Simulation summary

According to r2SCAN with HSE06 band edges, a Hf5Ge3 contact on InAs(001) (remark: this method failed its lab check) has an n-type SBH of -0.37 eV and a p-type SBH of 0.62 eV.
At the r2SCAN+rVV10 with HSE06 band edges level, the Sb(0001)/1L-MoSSe (Se side down) junction (remark: this method failed a lab check: a barrier's change between two contacts, against spectra) shows an n-type SBH of 0.525 eV and a p-type SBH of 1.422 eV.
According to r2SCAN+rVV10 with HSE06 band edges, a film of Pt(001) on LiYF4(101) (scheelite structure) has an n-type SBH of 5.21 eV.
According to r2SCAN+rVV10 with HSE06 band edges, PrOI(001) contacted by Cd(0001) (remark: this method failed a lab check: a barrier's change between two metals on one substrate; 4f levels left out) has an n-type SBH of 1.31 eV and a p-type SBH of 3.01 eV.
According to r2SCAN+rVV10 with HSE06 band edges, cubic C(100) contacted by MoB(001) (remark: this method failed a lab check: a barrier's change between two metals on one substrate) has an n-type SBH of 3.92 eV and a p-type SBH of 1.39 eV.
According to r2SCAN+rVV10 with HSE06 band edges, InSb(110) contacted by YbHg(110) (remark: this method failed a lab check: a barrier's change between two metals on one substrate) has an n-type SBH of -0.13 eV and a p-type SBH of 0.21 eV.
According to r2SCAN+rVV10 with HSE06 band edges, Fm-3m TaN(100) on R-3m RbErS2(10-14) (remark: this method failed a lab check: a barrier's change between two metals on one substrate; 4f levels left out) has an n-type SBH of 0.77 eV and a p-type SBH of 2.39 eV.
At the r2SCAN with HSE06 band edges level, Ti3AlC2 on CdTe(001) (remark: this method failed its lab check) shows an n-type SBH of 0.23 eV and a p-type SBH of 1.01 eV.
According to r2SCAN with HSE06 band edges, a Rh2P contact on InGaP2(001) (remark: this method failed its lab check) has an n-type SBH of 0.78 eV and a p-type SBH of 0.95 eV.
According to r2SCAN with HSE06 band edges, a Pd5B2 contact on SiGe(001) (remark: this method failed its lab check) has an n-type SBH of 0.75 eV and a p-type SBH of 0.28 eV.
According to r2SCAN+rVV10 with HSE06 band edges, Sb(0001) on HfGeO4(112) (scheelite structure) has an n-type SBH of 3.01 eV.
According to r2SCAN+rVV10 with HSE06 band edges, V2O5(001) contacted by Be(0001) (remark: this method failed a lab check: a barrier's change between two metals on one substrate) has an n-type SBH of 0.29 eV and a p-type SBH of 2.54 eV.